Calculated properties

Formula	System	Functional	Remark	E_def,surf [eV]	Adsorbate deformation energy [eV]	Adsorbate-surface interaction energy relative to the deformed fragments [eV]	non-local van der Waals contribution to the adsorption energy [eV]
SiMe3(NMe2) adsorbed on amorphous SiO2 with 4.1 OH per nm²	coverage 0.69 per nm², intact	r2SCAN+rVV10	one small patch, and a learned potential made the glass; the surface is metastable, as it has a lower form	0.34	0.09	-1.51	-0.40
Hf(OEt)4 adsorbed on Si(100)-(2×1), with one OH and one H on each dimer, and every OH on the same side of the row	coverage 0.42 per nm², intact	r2SCAN+rVV10	partly dissociated, with a bond stretched by over 18%; a bond of the surface opens	2.12	2.20	-5.89	-0.76